DFT results

We ran HSE06 on a Co_Ge center in germanium (at the measured lattice, charge 0, spin 1/2, about C3v symmetry, nucleus: Ge with 4 Ge at 2.45 to 2.47 Å, 3.97 Å from the atom with the most spin, mean of 6 alike) (remark: may be spin-contaminated; the isotropic part lacks core polarization) and found that its ⁷³Ge hyperfine principal value A1 (ordered by increasing magnitude) is -2.41 MHz, its intermediate-magnitude principal value of the ⁷³Ge hyperfine tensor is -6.63 MHz and its largest-magnitude principal value of the ⁷³Ge hyperfine tensor is -7.35 MHz.
We ran HSE06 on a Hf_Ge center in quartz-type germanium oxide (charge +1, spin 1/2, about C1 symmetry, nucleus: Ge with 4 O at 1.71 to 1.85 Å, 1.85 Å from the atom with the most spin) (remark: the isotropic part lacks core polarization) and found that its ⁷³Ge hyperfine principal value A1 (ordered by increasing magnitude) is 10.7 MHz, its intermediate-magnitude principal value of the ⁷³Ge hyperfine tensor is 11.2 MHz and its largest-magnitude principal value of the ⁷³Ge hyperfine tensor is 12.1 MHz.